Calculated properties

Compound, Space group, System, Method, Result
MgCuInSn, No. 156, -, SOGGA, formation energy from the elements -0.06 eV per atom
Ti6Al2As, No. 189, -, PET-OMAD-S (machine-learned potential), incompressibility 115 GPa
ScInGaN3, P3m1, -, DFT (PBEsol), C13 100.6 GPa; C33 397.2 GPa; C44 94.40 GPa; Poisson's ratio (Hill) 0.280; longitudinal sound velocity v_l (polycrystalline) 7.102 km s⁻¹; transverse elastic wave velocity in the polycrystal 3.928 km s⁻¹
ordered In0.25Al0.75P0.25As0.75, No. 25, "uniaxially strained by -3% along [010], zero transverse strain", DFT (r2SCAN), "lowest ω_opt(Γ) (< 0 if imaginary) 58.82 cm-1; orientationally averaged electronic relative permittivity ε_r,∞ 8.591; direction-averaged n(0) 2.931"
RhCdIn, No. 74, -, BEEF-vdW, formation energy from the elements -0.26 eV per atom
Sn4Ge7Si, No. 156, -1% biaxial strain parallel to (0001), DFT (r2SCAN), lattice strain perpendicular to the (0001) planes 0.426 %
TiMoAlN, P-6m2, -, PET-MAD-S 1.6 (machine-learned potential), formation energy from the elements -0.80 eV per atom
CdZrZn2, No. 123, -, DFT (PBEsol), incompressibility 95 GPa